Calculated properties

Formula; Space group; Functional; Elastic shear modulus [GPa]; Modulus of elasticity in tension [GPa]
TaMnB3; #63; r2SCAN meta-GGA; 219; 515
Ca23Hf4TaO32; #65; r2SCAN meta-GGA; 73; 179
CaDy3Mn4Si4; #99; r2SCAN meta-GGA; 57; 138
Fe2P-type Pd2Ge; -; r2SCAN meta-GGA; 44; 122
FeTa2S6; P-31m; r2SCAN meta-GGA; 19; 47
NiSbO4; I41md; r2SCAN meta-GGA; 94; 243
Ca2Zn3Ge; #26; r2SCAN+rVV10; 40; 97
ScTa4C4; P-3m1; r2SCAN meta-GGA; 177; 437
Ag2CdGeSe4; #82; r2SCAN meta-GGA; 13; 37
Gd3Y5O12; #148; r2SCAN meta-GGA; 63; 165
spinel CdIn2O4; Fd-3m; r2SCAN+rVV10; 46; 126
BiSc2O2; #139; r2SCAN meta-GGA; 36; 94
Sc11Rh4Al9; #65; r2SCAN meta-GGA; 52; 132
sodium iron double molybdate; #15; r2SCAN+U; 21; 54
HfZrRh2; #63; r2SCAN meta-GGA; 61; 165
LiScSb; #129; r2SCAN+rVV10; 44; 106